r2SCAN+D3(BJ) gives Ti3STe5 (P3m1) a volume of 25.9 Å³/atom.
PBEsol predicts that TiTaIrNi5 (Pmm2) has a volume of 12.1 Å³/atom.